We ran r2SCAN on Pd2Pt3Zn4 (P-3m1) and found that its density of states at the Fermi level with spin-orbit coupling is 0.25 per eV per atom.
When Ba₂GaSb₂ (C2/m) is calculated with r²SCAN+rVV10, the density of states at the Fermi level with spin-orbit coupling is 0.60 per eV per atom.
We ran r²SCAN+rVV10 on RbLiTiTe₃ (P2₁/m) and found that its density of states at the Fermi level with spin-orbit coupling is 0.04 per eV per atom.
When WCoRu (Ima2) is calculated with r2SCAN, the density of states at the Fermi level with spin-orbit coupling is 0.83 per eV per atom and the cohesive energy with SOC is 6.01 eV per atom.
When Hf₃SnB (Cmcm) is calculated with r2SCAN, the density of states at the Fermi level with spin-orbit coupling is 0.45 per eV per atom.
We ran r2SCAN on W3Ru3Ir2 (Pmmm) and found that its density of states at the Fermi level with spin-orbit coupling is 0.65 per eV per atom and its cohesive energy with SOC is 6.87 eV per atom.
We ran r²SCAN+rVV10 on LaMg₂Bi₂ (Cmcm) and found that its density of states at the Fermi level with spin-orbit coupling is 0.29 per eV per atom.
When LaBi₂Cu₂O₄Se₂ (I4/mmm) is calculated with r²SCAN+rVV10, the density of states at the Fermi level with spin-orbit coupling is 0.22 per eV per atom.